MACE-MPA-0 (machine-learned potential) gives Ga<sub>2</sub>MgSe<sub>2</sub>Te<sub>2</sub> (P1) a volume of 29.8 A^3/atom.
optB88-vdW gives a neutral La vacancy (11-fold site) in La2AgGa2 (C2/m) (30-atom cell) a DOS near E<sub>F</sub> (about ±0.4 eV) of 0.844 states/eV per atom.